Computed values

At the PBEsol on rescaled r2SCAN geometries level, a suspended (111)-oriented film, 0.71 nm in thickness, of Ag (silver) (space group Fm-3m, #225) (thickness: 3 atomic layers, top-side adsorbate: ordered O at 6.9 atoms/nm², temperature: 300 K, transport direction: [10-1]) (remark: not checked against measurements) shows a ballistic conductance per width of 4.77 G₀/nm, a ballistic conductance per cross-sectional area of 0.527 ×10¹⁵ S/m², a ratio to the bulk's ballistic conductance per area of 0.569, a ratio to the bulk's conductivity (at the same constant relaxation time) of 0.299, a share of the ballistic conductance in the majority spin channel of 54 % and a ratio to the clean film's ballistic conductance (along the same crystal direction) of 0.533.
At the RPBE on rescaled r2SCAN geometries level, a suspended (100)-oriented film, 0.46 nm in thickness, of Nb3Al (triniobium aluminide) (space group Pm-3n, #223) (3 atomic planes, Al/Nb termination top and bottom, 300 K, I ∥ less conductive in-plane <100> axis) (remark: not checked against measurements; functionals differ widely on its moments) shows a ballistic conductance per width (Fermi level shifted by -0.2 eV) of 2.87 G₀/nm, a ballistic conductance per width (Fermi level shifted by -0.1 eV) of 3.79 G₀/nm, a ballistic conductance per width (Fermi level shifted by +0.1 eV) of 4.36 G₀/nm and a ballistic conductance per width (Fermi level shifted by +0.2 eV) of 3.96 G₀/nm.
At the DFT (r2SCAN) level, a suspended (0001)-oriented film, 0.65 nm in thickness, of Os (osmium) (space group P6_3/mmc, #194) (thickness: 3 atomic layers, top-side adsorbate: ordered O at 7.7 atoms/nm², temperature: 300 K, transport direction: [1-100]) (remark: not checked against measurements) shows a ballistic conductance per width (Fermi level shifted by -0.2 eV) of 9.37 G₀/nm, a ballistic conductance per width (Fermi level shifted by -0.1 eV) of 9.08 G₀/nm, a ballistic conductance per width (Fermi level shifted by +0.1 eV) of 9.05 G₀/nm and a ballistic conductance per width (Fermi level shifted by +0.2 eV) of 8.64 G₀/nm.
At the RPBE on rescaled r2SCAN geometries level, a suspended (001)-oriented film, 0.73 nm in thickness, of ZrSi2 (zirconium disilicide) (space group Cmcm, #63) (conduction along [1-10] at 300 K, 4 atomic planes thick) (remark: not checked against measurements) shows a ballistic conductance per width (Fermi level shifted by -0.2 eV) of 4.30 G₀/nm, a ballistic conductance per width (Fermi level shifted by -0.1 eV) of 4.99 G₀/nm, a ballistic conductance per width (Fermi level shifted by +0.1 eV) of 4.38 G₀/nm and a ballistic conductance per width (Fermi level shifted by +0.2 eV) of 3.89 G₀/nm.
According to PBEsol + non-self-consistent spin-orbit coupling on rescaled r2SCAN geometries, a free-standing 2.23 nm thick (100) film of TaC (space group Fm-3m) (10 atomic layers, 300 K, current along [011]) (remark: not checked against measurements) has a ballistic conductance per width of 28.4 G₀/nm, a ballistic conductance per cross-sectional area of 0.990 ×10¹⁵ S/m², a ratio to the bulk's ballistic conductance per area of 0.916 and a ratio to the bulk's conductivity (at the same constant relaxation time) of 0.820.
At the PBEsol on rescaled r2SCAN geometries level, a suspended (110)-oriented film, 1.1 nm in thickness, of Os2Al3 (space group I4/mmm, #139) (conduction along [1-1-1] at 300 K, 5 atomic planes thick) (remark: not checked against measurements) shows a ballistic conductance per width of 7.08 G₀/nm, a ballistic conductance per cross-sectional area of 0.500 ×10¹⁵ S/m², a ratio to the bulk's ballistic conductance per area of 1.61 and a ratio to the bulk's conductivity (at the same constant relaxation time) of 1.21.
At the PBEsol on rescaled r2SCAN geometries level, a suspended (110)-oriented film, 2.94 nm in thickness, of MoSi2 (molybdenum disilicide) (space group I4/mmm, #139) (thickness: 13 atomic layers, top-side adsorbate: ordered H at 5.6 atoms/nm², temperature: 300 K, transport direction: [1-10]) (remark: not checked against measurements) shows a ballistic conductance per width of 9.03 G₀/nm, a ballistic conductance per cross-sectional area of 0.238 ×10¹⁵ S/m², a ratio to the bulk's ballistic conductance per area of 1.96, a ratio to the bulk's conductivity (at the same constant relaxation time) of 1.48 and a ratio to the clean film's ballistic conductance (along the same crystal direction) of 0.976.
According to PBEsol on rescaled r2SCAN geometries, a suspended (0001)-oriented film, 1.28 nm in thickness, of WC (tungsten carbide) (space group P-6m2, #187) (conduction along [1-100] at 300 K, ordered array of 6.8 chlorine adatoms per nm² on the upper face of 9 atomic layers ending in tungsten on both sides) (remark: not checked against measurements; the adsorbed atoms are so close that they probably repel and overlap) has a ballistic conductance per width of 6.30 G₀/nm, a ballistic conductance per cross-sectional area of 0.384 ×10¹⁵ S/m², a ratio to the bulk's ballistic conductance per area of 1.27, a ratio to the bulk's conductivity (at the same constant relaxation time) of 1.04 and a ratio to the clean film's ballistic conductance (along the same crystal direction) of 0.902.